Q: What does DFT-r2SCAN give for Mg at the Σ7 (321)[-111] symmetric tilt grain boundary in fcc Cu (substituting for Cu 3.0 Å from the boundary plane, one solute atom per 0.96 nm²) (remark: this method missed its lab check)?
A: The segregation energy from substitutional solution in bulk copper (negative when the solute is bound) is -0.16 eV.